DFT results

| Crystal | Functional | log10 of the forward rate constant in s⁻¹ at 200 °C | log10 of the forward rate constant in s⁻¹ at 300 °C | log10 of the forward rate constant in s⁻¹ at 400 °C | Common logarithm of the rate constant of the back reaction in s⁻¹ per site, at 300 °C and unit coverages | log10 of the reactive sticking coefficient at 300 °C |
|---|---|---|---|---|---|---|
| the reaction H2O* → OH* + H* on Mo(321) | harmonic transition-state theory on RPBE//rev-vdW-DF2 | 8.5 | 9.2 | 9.7 | -5.6 | -2.3 |